Calculated properties

non-crystalline InGaZnO₄ formed by cooling at 270 kelvin per picosecond, O atom (bonded to 2 In and 1 Zn; 2.92 Å from the defect) at interstitial H (charge +1; as a hydroxyl; nearest metals In at 2.7 Å, Zn at 2.8 Å, In at 2.8 Å, In at 3.1 Å and In at 3.1 Å)
functional: r²SCAN
remark: such values missed their lab check; a learned potential made the glass; includes a lasting rearrangement of the glass
¹⁷O C_Q: -5.09 MHz
EFG asymmetry parameter η: 0.67

hydroxylated α-cristobalite SiO₂(101) (single silanols, 4.9 OH/nm²), C atom (in C12H15Hf; bonded to 3 H and C; one of 2 alike) of the adsorbed product of the step O-Hf(MeCp)2(OMe)* → O-HfH(MeCp)2* + H2C=O (earlier: Hf(MeCp)2Me(OMe) binds at O-H and loses Me as CH4), adsorbed at an areal density of 0.61/nm²
functional: r²SCAN ΔSCF on r²SCAN+rVV10 geometries
remark: not checked against measurements; the product may have lower forms
core-level C 1s binding-energy shift (relative to C bonded to 3 H and C in gaseous Hf(MeCp)2Me(OMe)): 0.17 eV
initial-state part of the C 1s shift (relative to C bonded to 3 H and C in gaseous Hf(MeCp)2Me(OMe)): 0.65 eV
final-state (screening) part of the C 1s shift (relative to C bonded to 3 H and C in gaseous Hf(MeCp)2Me(OMe)): -0.48 eV